Calculated properties

Q: What does PET-OMat-S (machine-learned potential) give for the Ir-Fe-Ru compound IrFe4Ru4 (space group I4/mmm)?
A: The incompressibility is 250 GPa.